- amorphous InGaZnO4 (cooled at 270 K/ps), O atom (bonded to 2 In and 1 Zn; 3.51 Å from the defect) at interstitial H (charge -1; as a hydroxyl; nearest metals In at 2.7 Å, In at 2.8 Å, Ga at 3.2 Å, In at 3.5 Å and Zn at 3.5 Å): LAK on r2SCAN geometries (remark: such values missed their lab check; a learned potential made the glass; it may ionize in a larger cell; metals trap two of the electrons, and in HSE06 such forms are almost never as stable as charge +1) ¹⁷O quadrupole coupling C_Q (eQV_zz/h) 5.18 MHz
- OH-covered a-SiO2 with 4.1 OH nm⁻², reaction O-H* + O-Hf(NEtMe)3* → (O)2Hf(NEtMe)2* + HNEtMe (later ligand exchange; following O-H* + Hf(NEtMe)4 → O-Hf(NEtMe)3* + HNEtMe; the grafted Hf is bonded to one O of the surface), 1.45 nm² cell: r2SCAN+rVV10 (remark: one patch of a glass that a learned potential made) transition-state interatomic distance of the H–N bond made in the reaction 1.28 Å, transition-state interatomic distance of the Hf–O bond made in the reaction 3.16 Å, transition-state interatomic distance of the O–H bond broken in the reaction 1.20 Å, transition-state interatomic distance of the Hf–N bond broken in the reaction 2.14 Å, lower bound on the imaginary frequency of the transition state 569 cm⁻¹